Relaxed structures from a DFT study of these cases:
- O on N's site with added H near the interface of pseudomorphic Al0.25Ga0.75N on GaN(0001)
- O on N's site near the interface of pseudomorphic Al0.25Ga0.75N on GaN(0001)

They can include metastable forms and reference structures, such as a clean host or a free molecule. Learned potentials proposed many of the starting structures, and made any amorphous part.

A periodic cell (Al20Ga140N159O, net moment 1 μB), relaxed in r2SCAN:
320
Lattice="12.7344 0 0 0 11.0283 0 0 0 25.7721" pbc="T T T"
N -0.001 1.84 0.712
N 3.182 1.838 0.668
N 6.366 1.84 0.712
N 9.55 1.838 0.666
N 1.589 4.594 0.712
N 4.776 4.594 0.712
N 7.956 4.594 0.712
N 11.143 4.594 0.712
N -0.001 7.352 0.666
N 3.183 7.354 0.712
N 6.366 7.352 0.666
N 9.55 7.354 0.712
N 1.592 10.108 0.712
N 4.772 10.108 0.712
N 7.959 10.108 0.712
N 11.14 10.108 0.712
Ga 1.596 0.922 1.341
Ga 4.769 0.922 1.341
Ga 7.963 0.922 1.34
Ga 11.136 0.922 1.339
Ga 3.182 3.67 1.341
Ga 9.55 3.67 1.339
Ga 1.585 6.436 1.34
Ga 4.779 6.436 1.34
Ga 7.953 6.436 1.339
Ga 11.146 6.436 1.339
Ga 6.366 9.184 1.34
Ga 12.733 9.184 1.339
Ga 6.366 3.676 1.351
Ga 12.733 3.676 1.351
Ga 3.182 9.19 1.352
Ga 9.55 9.19 1.351
N 1.592 0.92 3.294
N 4.772 0.92 3.294
N 7.959 0.92 3.293
N 11.139 0.92 3.293
N -0.001 3.676 3.301
N 3.182 3.674 3.294
N 6.366 3.676 3.301
N 9.549 3.674 3.293
N 1.589 6.434 3.293
N 4.776 6.434 3.293
N 7.956 6.434 3.293
N 11.143 6.434 3.293
N -0.001 9.188 3.293
N 3.182 9.19 3.301
N 6.366 9.188 3.293
N 9.549 9.19 3.3
Ga -0.001 1.837 3.932
Ga 3.182 1.838 3.936
Ga 6.366 1.837 3.932
Ga 9.55 1.838 3.935
Ga 1.591 4.596 3.932
Ga 4.773 4.596 3.932
Ga 7.959 4.596 3.931
Ga 11.141 4.596 3.931
Ga -0.001 7.352 3.935
Ga 3.182 7.351 3.932
Ga 6.366 7.352 3.935
Ga 9.55 7.351 3.931
Ga 1.59 10.11 3.932
Ga 4.775 10.11 3.932
Ga 7.957 10.11 3.931
Ga 11.142 10.11 3.931
N -0.001 1.838 5.887
N 3.182 1.838 5.89
N 6.366 1.838 5.887
N 9.55 1.838 5.888
N 1.591 4.595 5.887
N 4.774 4.595 5.887
N 7.958 4.595 5.886
N 11.141 4.595 5.886
N -0.001 7.352 5.888
N 3.183 7.352 5.887
N 6.366 7.352 5.888
N 9.55 7.352 5.886
N 1.591 10.11 5.887
N 4.774 10.11 5.887
N 7.957 10.11 5.886
N 11.142 10.11 5.886
Ga 1.59 0.919 6.524
Ga 4.774 0.919 6.524
Ga 7.957 0.919 6.522
Ga 11.142 0.919 6.523
Ga 3.182 3.676 6.524
Ga 6.366 3.676 6.523
Ga 9.55 3.677 6.522
Ga 12.733 3.676 6.523
Ga 1.591 6.433 6.523
Ga 4.774 6.433 6.523
Ga 7.958 6.433 6.522
Ga 11.141 6.433 6.522
Ga 3.182 9.19 6.523
Ga 6.366 9.191 6.523
Ga 9.55 9.19 6.521
Ga 12.733 9.191 6.522
N 1.591 0.919 8.481
N 4.774 0.919 8.481
N 7.957 0.919 8.479
N 11.142 0.919 8.479
N -0.001 3.676 8.482
N 3.182 3.676 8.481
N 6.366 3.676 8.482
N 9.55 3.676 8.477
N 1.591 6.433 8.479
N 4.774 6.433 8.479
N 7.958 6.433 8.477
N 11.141 6.433 8.477
N -0.001 9.191 8.479
N 3.182 9.191 8.482
N 6.365 9.191 8.479
N 9.549 9.19 8.479
Ga 3.182 1.838 9.112
Ga 6.366 1.837 9.113
Ga 9.55 1.839 9.11
Ga 12.733 1.837 9.113
Ga 1.592 4.596 9.113
Ga 4.773 4.596 9.113
Ga 7.96 4.596 9.112
Ga 11.14 4.596 9.112
Ga 3.182 7.351 9.112
Ga 6.367 7.352 9.11
Ga 9.55 7.351 9.112
Ga 12.733 7.352 9.11
Ga 1.589 10.11 9.113
Ga 4.776 10.11 9.113
Ga 7.957 10.11 9.112
Ga 11.142 10.11 9.112
N -0.001 1.835 11.076
N 3.182 1.838 11.075
N 6.366 1.835 11.075
N 9.55 1.839 11.066
N 1.594 4.596 11.075
N 4.771 4.596 11.075
N 7.96 4.597 11.07
N 11.139 4.597 11.071
N 3.183 7.35 11.071
N 9.55 7.35 11.07
N 6.366 7.352 11.066
N 12.733 7.352 11.066
N 1.588 10.111 11.075
N 4.777 10.112 11.076
N 7.956 10.11 11.071
N 11.143 10.111 11.071
Ga 1.59 0.919 11.704
Ga 4.774 0.919 11.705
Ga 7.961 0.919 11.704
Ga 11.138 0.919 11.704
Ga 3.183 3.676 11.705
Ga 6.368 3.677 11.693
Ga 9.549 3.675 11.705
Ga 12.731 3.678 11.692
Ga 1.589 6.436 11.704
Ga 4.777 6.436 11.704
Ga 7.957 6.434 11.705
Ga 11.142 6.435 11.705
Ga 3.182 9.189 11.693
Ga 6.368 9.188 11.704
Ga 9.55 9.189 11.694
Ga 12.731 9.188 11.704
N 6.367 3.677 13.646
N 12.731 3.677 13.646
N 3.182 9.188 13.646
N 9.549 9.191 13.646
N 1.625 0.939 13.687
N 4.739 0.939 13.687
N 7.989 0.937 13.67
N 11.11 0.937 13.67
N 3.182 3.636 13.687
N 9.549 3.641 13.669
N 1.559 6.451 13.67
N 4.805 6.451 13.67
N 7.927 6.452 13.669
N 11.172 6.451 13.669
N 6.366 9.155 13.67
N 12.732 9.155 13.67
Al 3.182 1.838 14.231
Ga 6.373 1.842 14.273
Al 9.549 1.84 14.267
Ga 12.726 1.842 14.274
Ga 1.583 4.598 14.274
Ga 4.781 4.598 14.274
Ga 7.96 4.598 14.281
Ga 11.138 4.597 14.282
Ga 3.182 7.35 14.281
Al 6.368 7.352 14.267
Ga 9.55 7.353 14.282
Al 12.731 7.351 14.267
Ga 1.59 10.102 14.274
Ga 4.775 10.102 14.274
Ga 7.96 10.108 14.281
Ga 11.139 10.109 14.281
O 3.182 1.838 16.128
N 9.549 1.842 16.164
N 0.005 1.878 16.238
N 6.359 1.878 16.238
N 1.559 4.569 16.238
N 4.805 4.569 16.238
N 7.925 4.577 16.241
N 11.174 4.577 16.242
N -0.001 7.351 16.164
N 3.183 7.387 16.242
N 6.366 7.351 16.164
N 9.55 7.389 16.242
N 1.628 10.095 16.238
N 4.736 10.095 16.238
N 7.987 10.093 16.242
N 11.111 10.093 16.242
Ga 7.974 0.921 16.847
Ga 11.124 0.921 16.847
Al 6.372 3.68 16.847
Ga 9.549 3.673 16.848
Al 12.727 3.68 16.847
Ga 1.58 6.446 16.848
Ga 4.785 6.446 16.848
Ga 7.955 6.436 16.847
Ga 11.144 6.437 16.848
Al 3.182 9.185 16.847
Ga 6.374 9.175 16.847
Al 9.549 9.189 16.843
Ga 12.724 9.175 16.847
Ga 1.52 0.878 16.869
Ga 4.843 0.879 16.869
Ga 3.182 3.755 16.869
N 6.366 3.676 18.734
N 12.732 3.676 18.734
N 3.182 9.188 18.734
N 9.549 9.192 18.733
N 1.63 0.942 18.792
N 4.734 0.941 18.792
N 7.989 0.939 18.802
N 11.11 0.939 18.802
N 3.182 3.63 18.792
N 9.549 3.638 18.804
N 1.558 6.449 18.802
N 4.807 6.449 18.802
N 7.924 6.453 18.803
N 11.175 6.454 18.803
N 0.001 9.153 18.802
N 6.364 9.153 18.802
Al 3.182 1.838 19.415
Al 9.55 1.84 19.411
Ga 6.373 1.851 19.417
Ga 12.726 1.851 19.417
Ga 1.576 4.593 19.417
Ga 4.788 4.593 19.418
Ga 7.955 4.595 19.413
Ga 11.144 4.595 19.413
Ga 3.182 7.355 19.414
Al 6.367 7.351 19.411
Ga 9.55 7.36 19.412
Al 12.732 7.351 19.411
Ga 1.598 10.097 19.417
Ga 4.767 10.097 19.417
Ga 7.965 10.106 19.413
Ga 11.134 10.105 19.413
N 3.182 1.838 21.293
N 9.55 1.838 21.296
N 0 7.352 21.296
N 6.365 7.352 21.296
N 0 1.876 21.366
N 6.364 1.876 21.366
N 1.559 4.575 21.366
N 4.806 4.575 21.366
N 7.924 4.576 21.367
N 11.175 4.576 21.367
N 3.182 7.391 21.367
N 9.55 7.39 21.367
N 1.624 10.092 21.366
N 4.74 10.092 21.366
N 7.99 10.09 21.366
N 11.109 10.09 21.366
Ga 1.597 0.923 21.979
Ga 4.768 0.923 21.979
Ga 7.966 0.922 21.976
Ga 11.134 0.922 21.976
Ga 3.182 3.668 21.979
Al 6.367 3.676 21.977
Ga 9.55 3.668 21.976
Al 12.732 3.676 21.977
Ga 1.584 6.438 21.977
Ga 4.781 6.438 21.977
Ga 7.952 6.437 21.975
Ga 11.148 6.438 21.975
Al 3.182 9.19 21.977
Ga 6.367 9.182 21.976
Al 9.55 9.19 21.975
Ga 12.732 9.182 21.976
N 1.626 0.94 23.928
N 4.739 0.939 23.928
N 7.992 0.94 23.928
N 11.107 0.939 23.928
N 3.182 3.635 23.929
N 9.549 3.636 23.928
N -0.001 3.676 23.865
N 6.365 3.676 23.865
N 1.556 6.453 23.928
N 4.809 6.453 23.928
N 7.923 6.453 23.928
N 11.177 6.454 23.928
N -0.001 9.15 23.928
N 3.182 9.19 23.865
N 6.365 9.15 23.928
N 9.549 9.191 23.864
Al 3.182 1.838 24.545
Ga 6.366 1.843 24.536
Al 9.55 1.838 24.543
Ga 12.733 1.843 24.536
Ga 1.586 4.593 24.536
Ga 4.779 4.593 24.536
Ga 7.954 4.593 24.535
Ga 11.145 4.593 24.535
Ga 3.182 7.356 24.536
Al 6.366 7.352 24.543
Ga 9.55 7.357 24.534
Al 12.733 7.352 24.543
Ga 1.594 10.107 24.536
Ga 4.77 10.107 24.536
Ga 7.962 10.107 24.535
Ga 11.137 10.107 24.535

A periodic cell (Al20Ga140N159O, charge +1), relaxed in r2SCAN:
320
Lattice="12.7344 0 0 0 11.0283 0 0 0 25.7721" pbc="T T T"
N -0.001 1.84 0.714
N 3.182 1.838 0.669
N 6.366 1.84 0.714
N 9.55 1.838 0.668
N 1.589 4.594 0.714
N 4.776 4.594 0.714
N 7.956 4.594 0.713
N 11.143 4.594 0.713
N -0.001 7.353 0.668
N 3.183 7.354 0.714
N 6.366 7.353 0.668
N 9.55 7.354 0.713
N 1.593 10.109 0.714
N 4.772 10.109 0.714
N 7.959 10.109 0.713
N 11.14 10.109 0.713
Ga 1.596 0.922 1.342
Ga 4.769 0.922 1.342
Ga 7.963 0.922 1.341
Ga 11.136 0.922 1.341
Ga 3.182 3.67 1.342
Ga 9.55 3.67 1.341
Ga 1.585 6.437 1.341
Ga 4.779 6.437 1.341
Ga 7.953 6.436 1.341
Ga 11.146 6.436 1.34
Ga 6.366 9.184 1.341
Ga 12.733 9.184 1.341
Ga 6.366 3.676 1.353
Ga 12.733 3.676 1.353
Ga 3.182 9.19 1.353
Ga 9.55 9.19 1.352
N 1.592 0.92 3.297
N 4.772 0.92 3.297
N 7.959 0.92 3.296
N 11.14 0.92 3.296
N -0.001 3.676 3.303
N 3.182 3.674 3.297
N 6.366 3.676 3.303
N 9.549 3.674 3.295
N 1.589 6.434 3.296
N 4.776 6.434 3.296
N 7.956 6.434 3.295
N 11.143 6.434 3.295
N -0.001 9.188 3.296
N 3.182 9.19 3.304
N 6.366 9.188 3.296
N 9.549 9.191 3.303
Ga -0.001 1.837 3.933
Ga 3.182 1.838 3.937
Ga 6.366 1.837 3.933
Ga 9.55 1.838 3.936
Ga 1.591 4.596 3.933
Ga 4.773 4.596 3.933
Ga 7.959 4.596 3.932
Ga 11.141 4.596 3.932
Ga -0.001 7.352 3.936
Ga 3.182 7.351 3.933
Ga 6.366 7.352 3.936
Ga 9.55 7.351 3.932
Ga 1.59 10.11 3.933
Ga 4.775 10.11 3.933
Ga 7.957 10.11 3.932
Ga 11.142 10.11 3.932
N -0.001 1.838 5.89
N 3.182 1.838 5.893
N 6.366 1.838 5.89
N 9.55 1.838 5.891
N 1.591 4.595 5.89
N 4.774 4.595 5.89
N 7.958 4.595 5.889
N 11.142 4.595 5.889
N -0.001 7.353 5.891
N 3.183 7.352 5.89
N 6.366 7.353 5.891
N 9.55 7.352 5.888
N 1.591 10.11 5.89
N 4.774 10.11 5.89
N 7.957 10.11 5.889
N 11.142 10.11 5.889
Ga 1.59 0.919 6.524
Ga 4.774 0.919 6.524
Ga 7.957 0.919 6.523
Ga 11.142 0.919 6.523
Ga 3.182 3.676 6.524
Ga 6.366 3.676 6.523
Ga 9.55 3.677 6.522
Ga 12.733 3.676 6.523
Ga 1.591 6.433 6.523
Ga 4.774 6.433 6.523
Ga 7.958 6.433 6.522
Ga 11.141 6.433 6.521
Ga -0.001 9.191 6.523
Ga 3.182 9.191 6.524
Ga 6.366 9.191 6.523
Ga 9.55 9.19 6.521
N 1.591 0.919 8.483
N 4.774 0.919 8.484
N 7.957 0.919 8.481
N 11.142 0.919 8.481
N -0.001 3.676 8.484
N 3.182 3.676 8.484
N 6.365 3.676 8.484
N 9.55 3.676 8.479
N 1.591 6.432 8.481
N 4.774 6.433 8.481
N 7.958 6.433 8.479
N 11.141 6.433 8.479
N -0.001 9.191 8.481
N 3.182 9.191 8.485
N 6.365 9.191 8.481
N 9.549 9.191 8.481
Ga 3.182 1.838 9.112
Ga 6.366 1.837 9.113
Ga 9.55 1.839 9.109
Ga 12.733 1.837 9.113
Ga 1.592 4.596 9.113
Ga 4.773 4.596 9.113
Ga 7.96 4.596 9.111
Ga 11.14 4.596 9.111
Ga 3.182 7.351 9.111
Ga 6.367 7.352 9.109
Ga 9.55 7.351 9.111
Ga 12.733 7.352 9.109
Ga 1.589 10.11 9.113
Ga 4.776 10.11 9.113
Ga 7.957 10.11 9.111
Ga 11.142 10.11 9.111
N 0 1.835 11.077
N 3.183 1.838 11.077
N 6.365 1.835 11.077
N 9.55 1.839 11.067
N 1.594 4.596 11.077
N 4.771 4.596 11.077
N 7.96 4.597 11.071
N 11.139 4.597 11.071
N 3.183 7.35 11.072
N 9.55 7.35 11.071
N -0.001 7.352 11.067
N 6.366 7.352 11.067
N 1.588 10.112 11.077
N 4.777 10.112 11.077
N 7.956 10.111 11.072
N 11.143 10.111 11.072
Ga 1.591 0.919 11.704
Ga 4.774 0.919 11.704
Ga 7.962 0.919 11.703
Ga 11.138 0.919 11.702
Ga 3.183 3.676 11.704
Ga 6.369 3.678 11.691
Ga 9.55 3.675 11.703
Ga 12.73 3.678 11.691
Ga 1.588 6.436 11.702
Ga 4.777 6.436 11.702
Ga 7.957 6.434 11.703
Ga 11.142 6.435 11.703
Ga 3.183 9.189 11.691
Ga 6.369 9.188 11.703
Ga 9.55 9.189 11.693
Ga 12.73 9.188 11.702
N 6.367 3.677 13.645
N 12.732 3.677 13.645
N 3.182 9.188 13.646
N 9.549 9.191 13.644
N 1.626 0.94 13.688
N 4.739 0.939 13.688
N 7.989 0.937 13.669
N 11.111 0.937 13.669
N 3.182 3.635 13.688
N 9.549 3.641 13.668
N 1.56 6.45 13.669
N 4.805 6.451 13.669
N 7.927 6.452 13.668
N 11.172 6.452 13.668
N 6.366 9.155 13.669
N 12.733 9.155 13.669
Al 3.183 1.838 14.232
Ga 6.374 1.842 14.271
Al 9.55 1.84 14.265
Ga 12.726 1.842 14.271
Ga 1.583 4.599 14.271
Ga 4.782 4.599 14.271
Ga 7.961 4.598 14.28
Ga 11.138 4.598 14.28
Ga 3.183 7.35 14.278
Al 6.368 7.351 14.265
Ga 9.55 7.353 14.28
Al 12.731 7.351 14.265
Ga 1.589 10.101 14.271
Ga 4.775 10.101 14.272
Ga 7.96 10.109 14.279
Ga 11.139 10.108 14.279
O 3.182 1.838 16.133
N 9.55 1.842 16.162
N 0.007 1.878 16.235
N 6.357 1.878 16.235
N 1.561 4.568 16.235
N 4.804 4.567 16.235
N 7.925 4.577 16.238
N 11.174 4.578 16.238
N 0 7.351 16.162
N 3.182 7.386 16.239
N 6.365 7.351 16.162
N 9.55 7.389 16.239
N 1.629 10.096 16.235
N 4.735 10.096 16.235
N 7.987 10.093 16.239
N 11.112 10.093 16.239
Ga 7.975 0.921 16.846
Ga 11.124 0.921 16.846
Al 6.373 3.68 16.846
Ga 9.549 3.674 16.847
Al 12.726 3.68 16.846
Ga 1.58 6.446 16.847
Ga 4.784 6.446 16.847
Ga 7.955 6.437 16.847
Ga 11.144 6.437 16.847
Al 3.182 9.184 16.846
Ga 6.375 9.175 16.846
Al 9.549 9.189 16.841
Ga 12.724 9.175 16.846
Ga 1.515 0.876 16.87
Ga 4.848 0.876 16.87
Ga 3.182 3.761 16.87
N 6.366 3.676 18.731
N 12.733 3.676 18.732
N 3.182 9.188 18.731
N 9.549 9.192 18.731
N 1.631 0.942 18.787
N 4.733 0.942 18.788
N 7.989 0.94 18.799
N 11.111 0.939 18.799
N 3.182 3.629 18.788
N 9.549 3.639 18.8
N 1.558 6.449 18.799
N 4.806 6.449 18.799
N 7.924 6.454 18.8
N 11.175 6.454 18.8
N 0.001 9.154 18.799
N 6.363 9.153 18.799
Al 3.182 1.838 19.415
Al 9.55 1.84 19.41
Ga 6.373 1.851 19.417
Ga 12.726 1.851 19.417
Ga 1.575 4.593 19.418
Ga 4.789 4.594 19.418
Ga 7.955 4.595 19.413
Ga 11.144 4.595 19.414
Ga 3.182 7.355 19.415
Al 6.367 7.351 19.411
Ga 9.55 7.36 19.412
Al 12.732 7.352 19.411
Ga 1.598 10.097 19.417
Ga 4.767 10.097 19.418
Ga 7.965 10.105 19.413
Ga 11.134 10.105 19.413
N 3.183 1.838 21.291
N 9.55 1.838 21.294
N 0 7.353 21.295
N 6.365 7.353 21.295
N 0.001 1.875 21.363
N 6.364 1.875 21.363
N 1.56 4.575 21.364
N 4.805 4.575 21.364
N 7.924 4.576 21.365
N 11.175 4.576 21.365
N 3.183 7.391 21.365
N 9.55 7.39 21.365
N 1.624 10.093 21.363
N 4.741 10.093 21.364
N 7.99 10.091 21.364
N 11.109 10.09 21.364
Ga 1.597 0.923 21.98
Ga 4.768 0.923 21.98
Ga 7.966 0.922 21.977
Ga 11.133 0.922 21.977
Ga 3.182 3.668 21.981
Al 6.367 3.677 21.977
Ga 9.55 3.669 21.977
Al 12.732 3.676 21.977
Ga 1.584 6.438 21.978
Ga 4.781 6.438 21.978
Ga 7.952 6.438 21.977
Ga 11.148 6.438 21.976
Al 3.182 9.19 21.977
Ga 6.367 9.182 21.977
Al 9.55 9.19 21.976
Ga 12.732 9.182 21.977
N 1.626 0.94 23.928
N 4.739 0.939 23.928
N 7.992 0.94 23.928
N 11.107 0.94 23.927
N 3.182 3.635 23.929
N 9.549 3.636 23.928
N -0.001 3.676 23.865
N 6.365 3.676 23.865
N 1.556 6.453 23.928
N 4.809 6.453 23.928
N 7.923 6.454 23.928
N 11.176 6.454 23.928
N -0.001 9.15 23.928
N 3.182 9.191 23.865
N 6.365 9.15 23.928
N 9.549 9.191 23.864
Al 3.182 1.838 24.547
Ga 6.366 1.843 24.538
Al 9.55 1.839 24.544
Ga 12.733 1.843 24.538
Ga 1.586 4.593 24.538
Ga 4.779 4.593 24.538
Ga 7.954 4.593 24.536
Ga 11.145 4.593 24.536
Al -0.001 7.352 24.544
Ga 3.182 7.357 24.537
Al 6.366 7.352 24.544
Ga 9.55 7.357 24.536
Ga 1.595 10.107 24.538
Ga 4.77 10.107 24.538
Ga 7.962 10.107 24.536
Ga 11.137 10.107 24.536

A periodic cell (Al20Ga140N159O, charge +1), relaxed in HSE06:
320
Lattice="12.7344 0 0 0 11.0283 0 0 0 25.7721" pbc="T T T"
N -0.001 1.84 0.713
N 3.182 1.838 0.67
N 6.366 1.84 0.713
N 9.55 1.838 0.668
N 1.589 4.594 0.713
N 4.776 4.594 0.713
N 7.956 4.594 0.713
N 11.144 4.594 0.712
N -0.001 7.352 0.668
N 3.183 7.354 0.713
N 6.366 7.352 0.668
N 9.55 7.354 0.712
N 1.593 10.108 0.713
N 4.772 10.108 0.713
N 7.96 10.108 0.712
N 11.14 10.108 0.713
Ga 1.595 0.922 1.34
Ga 4.769 0.922 1.34
Ga 7.963 0.922 1.339
Ga 11.136 0.922 1.339
Ga 3.182 3.671 1.34
Ga 9.55 3.671 1.338
Ga 1.586 6.436 1.339
Ga 4.779 6.436 1.339
Ga 7.953 6.436 1.338
Ga 11.146 6.436 1.338
Ga 6.366 9.185 1.339
Ga 12.733 9.185 1.339
Ga 6.366 3.676 1.352
Ga 12.733 3.676 1.352
Ga 3.182 9.19 1.352
Ga 9.55 9.19 1.351
N 1.592 0.92 3.296
N 4.772 0.92 3.296
N 7.959 0.92 3.295
N 11.14 0.92 3.295
N -0.001 3.676 3.303
N 3.182 3.674 3.296
N 6.366 3.676 3.303
N 9.549 3.674 3.295
N 1.589 6.434 3.295
N 4.776 6.434 3.295
N 7.956 6.434 3.295
N 11.143 6.434 3.294
N -0.001 9.188 3.295
N 3.182 9.19 3.304
N 6.366 9.188 3.295
N 9.549 9.191 3.302
Ga -0.001 1.837 3.932
Ga 3.182 1.838 3.936
Ga 6.366 1.837 3.932
Ga 9.55 1.838 3.934
Ga 1.591 4.596 3.932
Ga 4.773 4.596 3.932
Ga 7.959 4.596 3.931
Ga 11.141 4.596 3.931
Ga -0.001 7.352 3.934
Ga 3.182 7.351 3.932
Ga 6.366 7.352 3.934
Ga 9.55 7.351 3.93
Ga 1.59 10.11 3.932
Ga 4.775 10.11 3.932
Ga 7.957 10.11 3.931
Ga 11.142 10.11 3.931
N -0.001 1.838 5.89
N 3.182 1.838 5.893
N 6.366 1.838 5.89
N 9.55 1.838 5.891
N 1.591 4.595 5.89
N 4.774 4.595 5.89
N 7.958 4.595 5.889
N 11.142 4.595 5.889
N -0.001 7.352 5.891
N 3.183 7.352 5.89
N 6.366 7.352 5.891
N 9.55 7.352 5.888
N 1.591 10.11 5.89
N 4.774 10.11 5.89
N 7.957 10.11 5.889
N 11.142 10.11 5.889
Ga 1.59 0.919 6.523
Ga 4.774 0.919 6.523
Ga 7.957 0.919 6.522
Ga 11.142 0.919 6.522
Ga 3.182 3.676 6.523
Ga 6.366 3.676 6.522
Ga 9.55 3.677 6.521
Ga 12.733 3.676 6.522
Ga 1.591 6.433 6.522
Ga 4.774 6.433 6.522
Ga 7.958 6.433 6.521
Ga 11.141 6.433 6.521
Ga -0.001 9.191 6.522
Ga 3.182 9.191 6.523
Ga 6.366 9.191 6.522
Ga 9.55 9.19 6.52
N 1.591 0.919 8.484
N 4.774 0.919 8.484
N 7.957 0.919 8.481
N 11.142 0.919 8.481
N -0.001 3.676 8.485
N 3.182 3.676 8.484
N 6.365 3.676 8.485
N 9.55 3.676 8.48
N 1.591 6.432 8.482
N 4.774 6.433 8.482
N 7.958 6.433 8.48
N 11.141 6.433 8.479
N -0.001 9.191 8.482
N 3.182 9.191 8.486
N 6.365 9.191 8.482
N 9.549 9.19 8.482
Ga 3.182 1.838 9.111
Ga 6.366 1.837 9.113
Ga 9.55 1.839 9.108
Ga 12.733 1.837 9.113
Ga 1.592 4.596 9.113
Ga 4.773 4.596 9.113
Ga 7.96 4.596 9.11
Ga 11.14 4.596 9.11
Ga 3.182 7.351 9.111
Ga 6.367 7.352 9.108
Ga 9.55 7.351 9.11
Ga 12.732 7.352 9.108
Ga 1.589 10.11 9.113
Ga 4.776 10.11 9.113
Ga 7.957 10.11 9.111
Ga 11.142 10.11 9.111
N 0 1.835 11.078
N 3.182 1.838 11.078
N 6.365 1.835 11.078
N 9.55 1.839 11.068
N 1.594 4.596 11.078
N 4.771 4.596 11.078
N 7.96 4.597 11.072
N 11.139 4.597 11.072
N 3.183 7.35 11.073
N 9.55 7.35 11.072
N -0.001 7.352 11.068
N 6.366 7.352 11.068
N 1.588 10.112 11.078
N 4.777 10.112 11.079
N 7.956 10.111 11.073
N 11.143 10.111 11.073
Ga 1.591 0.919 11.704
Ga 4.774 0.92 11.704
Ga 7.962 0.919 11.703
Ga 11.137 0.919 11.703
Ga 3.183 3.675 11.704
Ga 6.369 3.678 11.691
Ga 9.549 3.675 11.703
Ga 12.73 3.678 11.691
Ga 1.588 6.436 11.702
Ga 4.777 6.436 11.703
Ga 7.957 6.435 11.704
Ga 11.142 6.435 11.704
Ga 3.182 9.188 11.691
Ga 6.368 9.187 11.703
Ga 9.55 9.189 11.692
Ga 12.73 9.187 11.703
N 6.367 3.677 13.646
N 12.731 3.677 13.646
N 3.182 9.188 13.647
N 9.549 9.191 13.645
N 1.625 0.939 13.689
N 4.74 0.939 13.689
N 7.988 0.936 13.67
N 11.112 0.937 13.67
N 3.182 3.636 13.689
N 9.549 3.642 13.669
N 1.561 6.45 13.67
N 4.804 6.45 13.67
N 7.928 6.451 13.669
N 11.171 6.451 13.669
N 6.366 9.156 13.67
N 12.733 9.156 13.67
Al 3.182 1.838 14.229
Ga 6.374 1.843 14.272
Al 9.549 1.84 14.265
Ga 12.725 1.843 14.273
Ga 1.582 4.598 14.272
Ga 4.783 4.598 14.272
Ga 7.96 4.597 14.28
Ga 11.139 4.597 14.281
Ga 3.182 7.351 14.28
Al 6.368 7.352 14.265
Ga 9.55 7.354 14.281
Al 12.731 7.351 14.265
Ga 1.591 10.1 14.272
Ga 4.774 10.1 14.273
Ga 7.961 10.107 14.28
Ga 11.138 10.108 14.28
O 3.182 1.838 16.135
N 9.549 1.842 16.164
N 0.007 1.877 16.237
N 6.357 1.877 16.236
N 1.562 4.568 16.237
N 4.803 4.567 16.237
N 7.926 4.577 16.24
N 11.173 4.578 16.24
N 0 7.351 16.164
N 3.183 7.385 16.24
N 6.364 7.351 16.163
N 9.55 7.388 16.24
N 1.628 10.097 16.236
N 4.736 10.097 16.237
N 7.986 10.094 16.24
N 11.113 10.094 16.24
Ga 7.975 0.921 16.846
Ga 11.123 0.921 16.846
Al 6.373 3.68 16.846
Ga 9.549 3.672 16.847
Al 12.726 3.68 16.846
Ga 1.579 6.446 16.847
Ga 4.785 6.446 16.847
Ga 7.954 6.437 16.846
Ga 11.145 6.438 16.847
Al 3.182 9.184 16.846
Ga 6.374 9.174 16.846
Al 9.549 9.189 16.841
Ga 12.724 9.174 16.846
Ga 1.516 0.876 16.87
Ga 4.846 0.877 16.87
Ga 3.181 3.759 16.871
N 6.366 3.676 18.733
N 12.733 3.676 18.733
N 3.182 9.189 18.732
N 9.549 9.192 18.732
N 1.63 0.942 18.788
N 4.734 0.942 18.788
N 7.988 0.939 18.799
N 11.111 0.939 18.799
N 3.182 3.629 18.788
N 9.549 3.639 18.801
N 1.559 6.448 18.799
N 4.806 6.448 18.799
N 7.925 6.453 18.8
N 11.174 6.453 18.801
N 0.001 9.154 18.799
N 6.363 9.154 18.799
Al 3.182 1.838 19.416
Al 9.55 1.84 19.41
Ga 6.373 1.852 19.417
Ga 12.726 1.852 19.417
Ga 1.575 4.593 19.417
Ga 4.79 4.593 19.417
Ga 7.954 4.594 19.413
Ga 11.145 4.594 19.413
Ga 3.182 7.356 19.414
Al 6.367 7.351 19.41
Ga 9.55 7.361 19.411
Al 12.732 7.351 19.41
Ga 1.599 10.096 19.417
Ga 4.766 10.096 19.417
Ga 7.966 10.105 19.412
Ga 11.133 10.105 19.412
N 3.182 1.838 21.293
N 9.55 1.838 21.295
N 0 7.352 21.295
N 6.365 7.352 21.295
N 0.001 1.874 21.364
N 6.364 1.874 21.363
N 1.56 4.575 21.364
N 4.804 4.575 21.364
N 7.925 4.576 21.365
N 11.174 4.576 21.365
N 3.182 7.39 21.365
N 9.55 7.39 21.365
N 1.623 10.093 21.363
N 4.741 10.093 21.364
N 7.989 10.091 21.364
N 11.11 10.091 21.364
Ga 1.598 0.923 21.98
Ga 4.767 0.923 21.98
Ga 7.967 0.923 21.976
Ga 11.133 0.922 21.976
Ga 3.182 3.667 21.98
Al 6.367 3.676 21.977
Ga 9.55 3.667 21.976
Al 12.732 3.676 21.977
Ga 1.583 6.439 21.977
Ga 4.782 6.439 21.977
Ga 7.95 6.438 21.975
Ga 11.149 6.438 21.975
Al 3.182 9.19 21.977
Ga 6.367 9.181 21.976
Al 9.55 9.19 21.975
Ga 12.732 9.181 21.976
N 1.625 0.939 23.928
N 4.739 0.939 23.928
N 7.992 0.939 23.927
N 11.108 0.939 23.927
N 3.182 3.636 23.928
N 9.549 3.637 23.927
N -0.001 3.676 23.865
N 6.365 3.676 23.865
N 1.557 6.452 23.927
N 4.808 6.452 23.927
N 7.923 6.453 23.927
N 11.176 6.453 23.927
N -0.001 9.151 23.927
N 3.182 9.19 23.865
N 6.365 9.151 23.927
N 9.549 9.191 23.865
Al 3.182 1.838 24.546
Ga 6.367 1.844 24.536
Al 9.55 1.838 24.543
Ga 12.733 1.843 24.536
Ga 1.586 4.592 24.536
Ga 4.779 4.593 24.536
Ga 7.953 4.593 24.535
Ga 11.146 4.593 24.535
Al -0.001 7.352 24.543
Ga 3.182 7.357 24.535
Al 6.366 7.352 24.544
Ga 9.55 7.358 24.534
Ga 1.595 10.106 24.536
Ga 4.77 10.106 24.536
Ga 7.962 10.107 24.535
Ga 11.137 10.107 24.535
